Computed values

crystal; case; functional; remark; result
a-InGaO (In:Ga = 1:2); "H atom (of a hydroxyl; nearest O at 0.978 and 1.93 Å; its O has Ga at 2.09 Å (which has 5 O), In at 2.22 Å (6 O), Ga at 2.30 Å (5 O)) at interstitial H (charge -1; as a hydroxyl; nearest metals Ga at 2.5 Å, In at 2.6 Å, Ga at 2.6 Å, In at 2.8 Å and Ga at 2.9 Å)"; HSE06 on r2SCAN geometries; "such values missed their lab check, which had only other elements; a learned potential made the glass; metals trap two of the electrons, and in HSE06 such forms are almost never as stable as charge +1; includes a lasting rearrangement of the glass"; "C_Q(²H) 0.257 MHz; quadrupolar asymmetry parameter ηQ 0.07"
Σ = 5 (670)/(9-20) asymmetrical tilt boundary about [001] in face-centred cubic Al; -; DFT (r2SCAN); not checked against measurements; "work of separation W_sep to relaxed, clean crystal surfaces 1.58 J m⁻²; single-crystal cleavage work parallel to the boundary planes 2.27 J m⁻²"